DFT results

Compound; Symmetry; Case; Theory; Result
La4GeSe3; Pm-3m; -; r2SCAN+rVV10; "shear modulus 40 GPa; Young's modulus 100 GPa"
Li2RuSi3; P63/mmc; spin-orbit: if heavy; linear response in r2SCAN; electron-phonon coupling λ 1.33